Simulation summary

At the rev-vdW-DF2 level, Hf(HN(CH3)2)(N(CH3)2)N adsorbed on Hf/N-terminated HfN(100) (remark: the program warned about an electronic state) shows a shortest interfacial Hf–N bond, adsorbate Hf to surface N of 2.20 Å, a shortest Hf(adsorbate)–Hf(surface) bond length of 3.02 Å, a shortest interfacial N–Hf bond, adsorbate N to surface Hf of 2.02 Å, a r_max(Hf–N), adsorbate-internal bonds of 2.34 Å and a r_max(C–N), adsorbate-internal bonds of 1.48 Å.